K₂SrCr₂O₈ [R-3m], neutral missing Sr atom, cell size N_atoms = 52 by DFT (PBEsol) -> total spin magnetic moment of the cell 1.999 Bohr magnetons, largest atomic spin magnetic moment 0.118 Bohr magnetons